{"formula": "gallium nitride (GaN)", "sg": "R3m", "xc": "CAM-B3LYP", "calculated smallest direct gap [eV]": 6.146, "experiment": "GaN (hexagonal, P63mc): band gap 3.5 eV (0 K)"}